| Crystal | Case | Functional | Remark | Result |
|---|---|---|---|---|
| surface reaction CH2CCH_ads → CH2C_ads + CH_ads over Ru(0001) | - | harmonic transition-state theory on optB88-vdW//rev-vdW-DF2 | the same calculation in rev-vdW-DF2 missed its lab check on barriers | base-10 logarithm of the forward reaction rate constant in s⁻¹ at 200 °C 5.0; base-10 logarithm of the forward reaction rate constant in s⁻¹ at 300 °C 6.4; base-10 logarithm of the forward reaction rate constant in s⁻¹ at 400 °C 7.4; log10 of the reverse reaction rate per site in s⁻¹ at unit coverages and 300 °C 1.5 |
| CH3OH* dissociation to CH3O* and H* on the PhEt-covered Mo(110) surface (1.7 PhEt/nm²) | 1.75 nm² cell, PhEt: ethylbenzene | harmonic transition-state theory on RPBE//rev-vdW-DF2 | the search may have missed a lower arrangement of the layer; the reactant is unbound in this method, so this means little | base-10 logarithm of the forward reaction rate constant in s⁻¹ at 200 °C 10.7; base-10 logarithm of the forward reaction rate constant in s⁻¹ at 300 °C 11.1; base-10 logarithm of the forward reaction rate constant in s⁻¹ at 400 °C 11.3 |
| reaction Rh(cod)(Cp)* + O* → Rh(cod)* + cyclo[CH(O)CHCHCHCH]* on Rh(111) | cod: 1,5-cyclooctadiene | harmonic transition-state theory on rev-vdW-DF2 | this method missed its lab check on barriers; only an estimate, as no saddle converged | 200 °C forward rate constant per site at unit coverages, log10(k/s⁻¹) 2.2; 300 °C forward rate constant per site at unit coverages, log10(k/s⁻¹) 4.1; 400 °C forward rate constant per site at unit coverages, log10(k/s⁻¹) 5.4; log10 of the reverse reaction rate per site in s⁻¹ at unit coverages and 300 °C -4.8 |
| conversion of star-type C4* to CCC* by loss of C* on the (211) face of Ir | star-C4: three bare carbon atoms around a fourth | harmonic transition-state theory on optB88-vdW//rev-vdW-DF2 | the same calculation in rev-vdW-DF2 missed its lab check on barriers; the surface itself rearranges | base-10 logarithm of the forward reaction rate constant in s⁻¹ at 200 °C 4.3; base-10 logarithm of the forward reaction rate constant in s⁻¹ at 300 °C 6.0; base-10 logarithm of the forward reaction rate constant in s⁻¹ at 400 °C 7.2 |